C7H12ClCuN5O6 (P-1) / r2SCAN+rVV10 / O–H nearest-neighbor distance 0.97 angstrom / N–H nearest-neighbor distance 1.01 angstrom / C–H nearest-neighbor distance 1.08 angstrom / C–O nearest-neighbor distance 1.23 angstrom / O–N nearest-neighbor distance 1.24 angstrom / C–N nearest-neighbor distance 1.32 angstrom
Ni5Pt2Cu (I4/mmm) / r²SCAN / Fermi-level DOS including spin-orbit effects 1.15 per eV per atom / cohesive energy per atom with spin-orbit coupling (SOC) 4.63 eV atom⁻¹
SrMg11Rh (C2/m) / r²SCAN / elastic constant C11 69.2 GPa / elastic constant C12 27.4 GPa / elastic constant C13 24.2 GPa / elastic constant C22 66.6 GPa / elastic constant C23 37.3 GPa / elastic constant C33 62.3 GPa
SrZnIn2 (Cmcm) / r²SCAN / partial DOS of Sr 4d states at E_F per eV and Sr atom 0.39 / partial DOS of Zn 3d states at E_F per eV and Zn atom 0.008 / partial DOS of In 5s states at E_F per eV and In atom 0.071 / partial DOS of In 5p states at E_F per eV and In atom 0.30
RbAlBP2O8(OH) (P21/c) / r²SCAN / number of 4p electrons per rubidium atom in filled states 6.0 / band center ε_4p − E_VBM of occupied Rb states -8.30 eV / number of 3p electrons per aluminum atom in filled states 0.8 / band center ε_3p − E_VBM of occupied Al states -5.23 eV / number of 1s electrons per hydrogen atom in filled states 0.3 / band center ε_1s − E_VBM of occupied H states -6.93 eV
Y3Pd12Ga (P4/mmm) / r²SCAN / mean Bader atomic volume of yttrium 13.2 Å³ / mean Bader atomic volume of palladium 17.8 Å³ / mean Bader atomic volume of gallium 12.2 Å³
AgBSe2 (P-1) / r2SCAN+rVV10 / electron effective mass for density of states calculations 1.1 m₀ / effective density of states in the conduction band at 300 K 2.8e+19 per cm³ / ΔE to next CB 0.73 eV / effective mass of holes 0.97 m₀ / m_dh* 2.2 m₀ / N_V (300 K) 8.3e+19 per cm³
CuSc5Te8 (F-43m) / r2SCAN+rVV10 / elastic shear modulus 15.6 GPa / Young's modulus 42.7 GPa / ν 0.37 / D_calc 5.13 g cm⁻³ / bulk modulus 53.8 GPa / universal elastic anisotropy index 0.53
Pb3FeF9·H2O (P-1) / r2SCAN+U / O–H nearest-neighbor distance 0.97 angstrom / H–F nearest-neighbor distance 1.71 angstrom / Fe–F nearest-neighbor distance 1.90 angstrom / Pb–F nearest-neighbor distance 2.42 angstrom
Co4RhS8 (C2/m) / r²SCAN / ρλ along the worst axis 38.6 ×10⁻¹⁶ Ω m²
NbRuRhZn (F-43m) / r²SCAN / electronic density of states at the Fermi level N(E_F) 0.099 per eV per atom
CaMnCoP2 (I-4m2) / r²SCAN / principal component of the electric field gradient at the calcium site -0.58 ×10²¹ V/m² / asymmetry parameter η of the Ca EFG tensor 0.00 / absolute value of eQV_zz/h at the calcium nucleus 0.570 MHz / highest-frequency Ca NQR line 0.122 MHz / principal component of the electric field gradient at the manganese site 2.23 ×10²¹ V/m² / asymmetry parameter η of the Mn EFG tensor 0.00
YCo2Si4 (Pnma) / r²SCAN / volume-specific absorption cross-section σ_abs/V of a small sphere in H₂O (400–700 nm) 9.8 μm²/μm³ / volume-specific absorption cross-section σ_abs/V of a small sphere in H₂O (700–1350 nm) 5.3 μm²/μm³
Na2AcNpCl8 (P2/m) / r2SCAN+rVV10 / electron effective mass for density of states calculations 6.1 m₀ / effective density of states in the conduction band at 300 K 3.8e+20 per cm³ / energy distance to the next-lowest conduction band with the same spin orientation 0.02 eV / energy offset to the CBM of the other spin channel 0.80 eV / effective mass of holes 9.4 m₀ / m_dh* 5.6 m₀
Na2CuMnCl6 (P1) / r2SCAN+U / net magnetization 0.40 μB/atom
CmAtO5 (C2/c) / r²SCAN / Cm 6d PDOS at E_F (states/eV/Cm atom) 0.002 / Cm 5f PDOS at E_F (states/eV/Cm atom) 0.14 / partial DOS of At 6p states at E_F per eV and At atom 0.001 / partial DOS of O 2p states at E_F per eV and O atom 0.031